| Formula | Symmetry | Case | Theory | Remark | Result | expt. |
|---|---|---|---|---|---|---|
| hexagonal La<sub>2</sub>O<sub>3</sub> | - | +1% biaxial strain in the (0001) plane | PBE | - | lattice constant a 3.977 Å; lattice constant c 6.108 Å; density 6.466 g/cm³; mean distance to the nearest neighbour 2.458 Å; shortest distance from O to its first shell of neighbours 2.386 Å; longest distance from O to its first shell of neighbours 2.748 Å | unstrained La2O3 (hexagonal, P-3m1): a = 3.937, c = 6.13 Å, density = 6.48 g/cm³ (X-ray cell dimensions) |
| Fe<sub>2</sub>GeS<sub>4</sub> | Fd-3m | - | PBE | - | density of states within about 0.4 eV of the Fermi level 0.506 states/eV per atom | - |
| ordered Mg<sub>0.25</sub>Zn<sub>0.75</sub>Te | I-42m | +1.6% uniaxial strain along [110] | PBEsol | - | mean transverse strain -0.491 % | - |
| GeSi<sub>5</sub> | I-4m2 | -1.5% biaxial strain in the (110) plane | GFN1-xTB (tight binding) | without LO-TO splitting | highest zone-center phonon frequency 455 cm-1 | - |